r2SCAN run on rubidium niobium oxide (RbNb2O4) (space group Cmm2) finished: mass density = 5.22 g cm⁻³, ΔE vs. competing phases = 15 meV per atom, cohesive energy = 6.14 eV per atom, D(E_F) = 0.34 per eV per atom
PBE run on Er2MgGe2 (space group P4/mbm) finished: mass density = 7.64 g cm⁻³, ΔE vs. competing phases = -23 meV per atom, D(E_F) = 0.30 per eV per atom
r2SCAN run on RbLaO2 (space group R-3m) finished: mass density = 5.38 g cm⁻³, ΔE vs. competing phases = -102 meV per atom, cohesive energy = 5.42 eV per atom
PBE run on cerium platinum boride (CePt4B) (space group P6/mmm) finished: mass density = 15.44 g cm⁻³, ΔE vs. competing phases = -9 meV per atom, cohesive energy = 6.23 eV per atom, D(E_F) = 1.23 per eV per atom
r2SCAN run on YFe2AsN (space group Cmcm) finished: mass density = 6.83 g cm⁻³, cohesive energy = 5.02 eV per atom, D(E_F) = 0.266 per eV per atom
r²SCAN+D4 run on S3O4F6 (space group Cm) finished: mass density = 2.47 g cm⁻³, ΔE vs. competing phases = 183 meV per atom
r²SCAN+rVV10 run on As1 Au1 Si1 Te1 (space group I2_12_12_1) finished: mass density = 7.01 g cm⁻³, cohesive energy = 3.51 eV per atom, D(E_F) = 0.001 per eV per atom
r2SCAN run on Ce3 Cl2 Si1 (space group Immm) finished: mass density = 5.58 g cm⁻³, ΔE vs. competing phases = 18 meV per atom, cohesive energy = 4.72 eV per atom, D(E_F) = 0.81 per eV per atom
r2SCAN run on Al1 Ge1 Li1 O4 (space group Imma) finished: mass density = 4.35 g cm⁻³, ΔE vs. competing phases = 8 meV per atom, cohesive energy = 5.42 eV per atom
r2SCAN run on BaPd5Ge3 (space group Cmcm), no spin finished: mass density = 8.70 g cm⁻³, cohesive energy = 4.45 eV per atom, D(E_F) = 0.40 per eV per atom
r²SCAN+rVV10 run on potassium nickel oxide (K2Ni3O4) (space group Fddd) finished: mass density = 4.27 g cm⁻³, cohesive energy = 4.38 eV per atom
PBE run on ScIr3 intermetallic (space group P6_3/mmc) finished: mass density = 16.75 g cm⁻³, ΔE vs. competing phases = 62 meV per atom, cohesive energy = 7.07 eV per atom, D(E_F) = 0.87 per eV per atom
r2SCAN run on C1 F1 Na3 O3 (space group R-3c) finished: mass density = 2.75 g cm⁻³, cohesive energy = 4.67 eV per atom
r2SCAN run on potassium molybdenum fluoride (KMoF4) (space group Immm) finished: mass density = 3.58 g cm⁻³, ΔE vs. competing phases = -35 meV per atom, cohesive energy = 4.48 eV per atom
PBE run on LiAgMgS2 (space group P2/m) finished: mass density = 3.25 g cm⁻³, ΔE vs. competing phases = 88 meV per atom, cohesive energy = 3.28 eV per atom
PBE run on barium iridium aluminum silicide (BaIrAl4Si2) (space group P4/mmm) finished: mass density = 5.30 g cm⁻³, ΔE vs. competing phases = -41 meV per atom, cohesive energy = 4.55 eV per atom, D(E_F) = 0.28 per eV per atom
PBE run on Ca3Tm (space group P63/mmc) finished: mass density = 3.13 g cm⁻³, ΔE vs. competing phases = 145 meV per atom, D(E_F) = 1.88 per eV per atom
r2SCAN run on manganese beryllium germanide (Mn2Be3Ge) (space group P6_3/mmc) finished: mass density = 5.49 g cm⁻³, ΔE vs. competing phases = 73 meV per atom, cohesive energy = 3.75 eV per atom, D(E_F) = 0.31 per eV per atom
r2SCAN run on cadmium telluride (CdTe) finished: mass density = 5.66 g cm⁻³, ΔE vs. competing phases = -336 meV per atom, cohesive energy = 2.24 eV per atom [measured: density = 5.85 g/cm³ (300 K), cohesive energy = 2.2 eV per atom]
r2SCAN run on tin fluoride (SnF3) (space group Fm-3m) finished: mass density = 3.54 g cm⁻³, ΔE vs. competing phases = 36 meV per atom, cohesive energy = 4.04 eV per atom
r²SCAN+rVV10 run on cesium silver magnesium telluride (CsAgMg2Te3) (space group P4_2/mmc) finished: mass density = 4.48 g cm⁻³, ΔE vs. competing phases = 107 meV per atom, cohesive energy = 3.02 eV per atom
r2SCAN run on CaMnSn (space group P4/nmm) finished: mass density = 4.70 g cm⁻³, ΔE vs. competing phases = -43 meV per atom, cohesive energy = 3.40 eV per atom
r²SCAN+rVV10 run on copper titanium sulfide (Cu4TiS4) (space group I-42m) finished: mass density = 4.68 g cm⁻³, ΔE vs. competing phases = -39 meV per atom, cohesive energy = 4.47 eV per atom
r²SCAN+rVV10 run on potassium thorium selenide (KTh2Se6) (space group Immm) finished: mass density = 6.34 g cm⁻³, ΔE vs. competing phases = -23 meV per atom, cohesive energy = 5.01 eV per atom, D(E_F) = 0.08 per eV per atom
r2SCAN run on lead tungsten oxide (Pb2WO5) (space group Cc) finished: mass density = 9.29 g cm⁻³, cohesive energy = 5.34 eV per atom
r²SCAN+U run on Fe3 Li5 O10 Si2 (space group P-1) finished: mass density = 4.12 g cm⁻³
PBE run on gallium niobium oxide (GaNbO4) (space group C2/m) finished: mass density = 4.89 g cm⁻³, ΔE vs. competing phases = -8 meV per atom, cohesive energy = 6.01 eV per atom
PBE run on Lu2(CN2)3 (space group R32) finished: mass density = 4.56 g cm⁻³, ΔE vs. competing phases = 43 meV per atom, cohesive energy = 6.51 eV per atom
r2SCAN run on La2GaSn2 (space group Pbam) finished: mass density = 6.75 g cm⁻³, ΔE vs. competing phases = 59 meV per atom, cohesive energy = 4.23 eV per atom, D(E_F) = 0.38 per eV per atom
r²SCAN+rVV10 run on Cs2KScBr6 (space group P21/c) finished: mass density = 3.76 g cm⁻³, ΔE vs. competing phases = 9 meV per atom, cohesive energy = 3.61 eV per atom
r²SCAN+rVV10 run on cesium lithium iodide (Cs2Li3I5) (space group C2/m) finished: mass density = 4.04 g cm⁻³, ΔE vs. competing phases = 0 meV per atom, cohesive energy = 2.91 eV per atom
r2SCAN run on rubidium potassium tantalum selenide (Rb2KTaSe4) (space group C2/c) finished: mass density = 3.84 g cm⁻³, cohesive energy = 3.87 eV per atom